Computed values

DFT (r2SCAN) gives Ni₂Si₂Zn [P3̄m1] an elastic shear modulus of 78 GPa and an E of 202 GPa.
DFT (r2SCAN) predicts that LiNb2O5 [P-1] has a mass per unit volume of 4.94 g/cc, a ΔE vs. competing phases of 63 meV atom⁻¹ and a cohesive energy of 6.32 eV atom⁻¹.
r2SCANh gives La₂O₄ [C2/m] a theoretical bandgap of 4.90 eV.
DFT (r2SCAN) gives the (0001) surface plane of GaS₆Y₃ [R3] (remark: perhaps lowered by a distortion) a surface energy of 0.25 J/m².
r2SCAN+rVV10 gives AsCeFO₄ [Pnma] an elastic shear modulus of 40 GPa and an E of 105 GPa.
DFT (r2SCAN) predicts that AlBiO₆Te [P312] has a r2SCAN phonon thermal conductivity in the a direction at room temperature from Boltzmann transport theory of 7.34 W/(m K), a lattice thermal conductivity along the b axis at room temperature (BTE, r2SCAN) of 7.34 W/(m K), a lattice thermal conductivity κL in the c direction at room temperature from the phonon BTE with the r2SCAN functional of 5.34 W/(m K), a phonon mean free path at 50% cumulative lattice thermal conductivity at room temperature (BTE, r2SCAN) of 22.1 nm, an isotopically pure average lattice thermal conductivity at room temperature (r2SCAN, BTE) of 6.71 W/(m K) and a four-phonon contribution to the total scattering rate of heat-carrying phonons at room temperature (BTE, r2SCAN) of 7.1 %.
Boltzmann equation in r2SCAN predicts that barium hexagallate [P6₃mc] has a relative coherence contribution to the lattice thermal conductivity at room temperature (BTE, r2SCAN) of 19.23 % and a mean relative phonon linewidth at room temperature (BTE, r2SCAN) of 2.25 %.
hybrid DFT (HSE06) gives AsScTe [Pnma] a κL along the highest-κL direction (BTE, HSE06, 300 K) of 6.47 W/(m K).